{"formula": "cubic iridium (Ir)", "sg": "Fm-3m", "case": "random substitution of iridium by silver, concentration of 12.0 per 100 host sites", "xc": "PBEsol", "typical Ag–Ag nearest-neighbor distance [Å]": 2.71, "typical nearest-neighbor distance from Ag to Ir [Å]": 2.73, "typical Ir–Ir nearest-neighbor distance [Å]": 2.66}